Calculated properties

Crystal	Symmetry	System	Method	Remark	Result	experiment
rhombohedral BaTl2O2	#166	-	r2SCAN	-	density 8.32 g/cm³; energy above competing phases 17 meV/atom; cohesive energy 3.89 eV/atom	-
α-VSr2O4	#139	-	r2SCAN	-	formation energy -3.1 eV per atom	-
rhombohedral LiGe3SbTe5(0001)	#160	-	r2SCAN+rVV10	may be polar	surface energy 0.5 J/m²	-
fcc Pd	-	-	PBEsol	-	resistivity at 300 K of a square wire 8 nm wide 15.2 μΩ cm	-
2H-YCuO2	P63/mmc	-	r2SCANh	-	calculated band gap 3.7 eV	YCuO2 (phase not stated): optical gap = 3.5 eV
tetragonal AlCo4Fe3	#123	-	r2SCAN+DMFT at 600 K with a fixed double counting, paramagnetic, with an assumed rate for phonons	-	paramagnet's resistivity at 600 K by DMFT 136 μΩ cm; paramagnet's Seebeck coefficient at 600 K by DMFT -10 μV/K	-
cubic NiBiTe	#198	-	r2SCAN+rVV10	-	shear modulus 46 GPa; Young's modulus 117 GPa	-
CuMg2AlSe4	I-4	temperature: 300	r2SCAN+rVV10	-	lattice thermal conductivity in its best direction at 300 K by the Boltzmann equation in r2SCAN 6.60 W/(m K); mean lattice thermal conductivity with one isotope of each element at 300 K by the Boltzmann equation in r2SCAN 6.55 W/(m K); share of the heat-carrying phonons' scattering that is by four-phonon collisions at 300 K by the Boltzmann equation in r2SCAN 18.6 %; free path beyond which half of the heat is carried at 300 K by the Boltzmann equation in r2SCAN 117.7 nm; lattice thermal conductivity along a at 300 K by the Boltzmann equation in r2SCAN 6.60 W/(m K); lattice thermal conductivity along b at 300 K by the Boltzmann equation in r2SCAN 6.60 W/(m K)	-
rhombohedral Ti2MnZnO6	#146	-	HSE06	-	free path beyond which half of the heat is carried at 300 K by the Boltzmann equation in HSE06 31.7 nm; share of the heat-carrying phonons' scattering that is by four-phonon collisions at 300 K by the Boltzmann equation in HSE06 13.5 %	-
trigonal ZnRh3Sc2	#164	-	r2SCAN	-	net magnetic moment 0.0 μB per atom	-
hexagonal PdMgEr	#189	-	r2SCAN	-	density 7.86 g/cm³; energy above competing phases -16 meV/atom; states at Fermi level 0.73 per eV per atom	-
Sr8AgN4	R-3m	-	r2SCAN+rVV10	-	net magnetic moment 0.0 μB per atom	-
orthorhombic In2MnF6	#74	-	r2SCAN+rVV10	-	calculated Kane energy of the transition across the least direct gap 0.04 eV	-
tetragonal IrNa4O5	#79	-	r2SCAN	-	density 4.93 g/cm³; energy above competing phases 75 meV/atom; cohesive energy 3.96 eV/atom	-
cubic Cr4SiSe8	#216	-	HSE06	-	calculated least direct gap 0.77 eV	-
triclinic V4Mg2O9	#2	-	r2SCAN+U	-	net magnetic moment 0.4 μB per atom	-